First-principles data

CuMg2GaSe4 (I-42m) by hybrid DFT (HSE06) → calculated minimum direct band gap 2.22 eV, calculated band gap in the presence of spin-orbit coupling 2.15 eV
ordered ZnSe0.2S0.8 (I-4, No. 82) by r2SCAN+rVV10 → shear modulus μ 34 GPa, E-modulus 90 GPa
Cu2ZnIn2S5 (Cm, No. 8), point defect V_Cu^×, under copper-rich conditions by DFT (r2SCAN) → formation enthalpy 0.32 eV
AuCd-type MoIr by DFT (r2SCAN) → calculated density 16.24 g/cm3, ΔE vs. competing phases -69 meV per atom, cohesive energy 6.72 eV per atom, Fermi-level density of states 0.65 per eV per atom
ScHf3Zr2 (10-11) (P-62m, No. 189) by DFT (r2SCAN) → surface energy σ 2.04 J m⁻²
NaHf3Te6 (0001) (P-3m1, No. 164) by rev-vdW-DF2 → surface energy σ 0.20 J m⁻²
Al5As3S3 (010) (Pmm2, No. 25) by the study of adsorption in HSE06 (starting from r2SCAN's structures) → ΔE_S* (HSE06) 0.00 eV
Co2ZnSi (110) (P4/mmm, No. 123) by DFT (r2SCAN) → work function 4.84 eV
CaRh6Si3As (P-6m2, No. 187) by DFT (r2SCAN) → calculated density 8.39 g/cm3, ΔE vs. competing phases 57 meV per atom, cohesive energy 5.55 eV per atom, Fermi-level density of states 0.33 per eV per atom
Ni7O8 (Fm-3m, No. 225) by r2SCAN+U → magnetic moment 0.00 Bohr magnetons per atom
ordered Sr2Hg0.125Zn0.875P2 (P1, No. 1) by HSEsol → calculated band gap in the presence of spin-orbit coupling 1.47 eV, calculated density 4.29 g/cm3, ΔE vs. competing phases -3 meV per atom
Sc2Rh5CuB2 (P4/mbm, No. 127) by DFT (r2SCAN) → r²SCAN adsorption energy of CO -2.371 eV
scheelite-type rubidium pertechnetate by derived from HSE06, and from the study of self-trapping (r2SCAN, with the carrier's self-interaction removed), with any spin-orbit correction → calculated conduction band minimum relative to the small hole polaron level, with any spin-orbit correction to Eg 2.99 eV
YScAl (Cmcm, No. 63) by DFT (r2SCAN) → calculated band-gap energy 0.00 eV
Al2Ge2O7 (C2/c, No. 15) by DFT (r2SCAN) → electron polaron level below the CBM 2.26 eV, energy gain on self-trapping of an excess electron 0.06 eV, EST (electron localised on a metal or metalloid) 0.06 eV
Bi4As2S3 (0001) (P-3m1, No. 164) by band alignment in G0W0 (on r2SCAN's bands) → G0W0 ionization potential 6.49 eV, electron affinity χ at the G_0W_0 level 5.61 eV, one-shot GW hole barrier ΔEv from CdTe for the most stable surface 0.20 eV, minimum carrier injection barrier from CdTe in G0W0 -1.12 eV, E_CBM − E_CBM(CdTe) for the most stable facet in G₀W₀ -1.12 eV